band alignment (HSE06, as a correction to r2SCAN+rVV10) gives VCdO3Cl (010) (Pnma) (against: InP) (remark: about 0.3 eV more on a face of like energy) a hole barrier height Φh from InP (HSE06) of 2.94 eV.